NaSc7Ta2C6Cl6 (001) [#12]
functional: r2SCAN
work function: 1.70 eV

Ti2Ir3Zn (11-2) [#12]
functional: PBEsol
work function: 4.76 eV

Na3Ta8N12 (101) [#12]
functional: r2SCAN
work function: 2.85 eV

V5Ag (001) [#129]
functional: r2SCAN
work function: 3.94 eV

WFeIr2 (001) [#63]
functional: r2SCAN
work function: 5.08 eV

Sc3Ni (031) [#62], non-spin-polarized
functional: r2SCAN
work function: 3.60 eV

WSi2 [C2/c], (010) surface
functional: r2SCAN
work function: 4.21 eV
experiment: WSi2 (I4/mmm): work function 4.7 eV (approximate mid-value of reported values)

Ca3NTe [Pm-3m], (110) surface
functional: r2SCAN
work function: 2.92 eV

L12 Zr3In (111)
functional: r2SCAN
work function: 4.11 eV

Ti3CuAu2 (100) [#51]
functional: r2SCAN
work function: 4.36 eV

V7Ir (105) [#139]
functional: r2SCAN
work function: 4.00 eV

Ni6As5Te3 (0001) [#164], non-spin-polarized
functional: r2SCAN
work function: 4.65 eV

Sc20O19 (120) [#87]
functional: r2SCAN+rVV10
work function: 2.51 eV

MgHf3N4 [P63/mmc], (10-10) surface
functional: r2SCAN
work function: 2.91 eV

Mo2Te3 (001) [#12]
functional: rev-vdW-DF2
work function: 4.36 eV

TiNi4As2 [P42/mnm], (211) surface
functional: r2SCAN
work function: 4.65 eV

Sr2Ni2GeP [P21], (102) surface, no spin
functional: r2SCAN
work function: 3.16 eV

MgRhGa2 (110) [#63]
functional: r2SCAN
work function: 3.91 eV

Zr3C (01-13) [#164]
functional: r2SCAN+rVV10
work function: 3.52 eV

LiRh8CuIn10 (122) [#83]
functional: r2SCAN+rVV10
work function: 4.59 eV

rock-salt hafnium carbide (100)
functional: PBEsol
work function: 4.22 eV
experiment: work function 3.26 eV (single crystal, (100) face, cold field emission tip, from FN slope and energy distribution, field emission FN plot)

Mo3Ga3Ge2As (201) [#5]
functional: r2SCAN+rVV10
work function: 4.48 eV

NiSn4 (10-10) [#152], non-spin-polarized
functional: r2SCAN
work function: 4.26 eV

Na14Li [P42/mnm], (100) surface
functional: r2SCAN
work function: 2.74 eV